Simulation summary

We ran optB88-vdW//rev-vdW-DF2 on the reaction C2H2* + O* → CHC* + OH* on the Ru(10-15) surface (remark: the same calculation in rev-vdW-DF2 missed its lab check) and found that its activation barrier from reactants adsorbed at infinite separation is 1.58 eV. We ran RPBE//rev-vdW-DF2 on the reaction CH2CO* + O* → CHCO* + OH* on Mo(110) and found that its activation barrier from reactants adsorbed at infinite separation is 1.47 eV.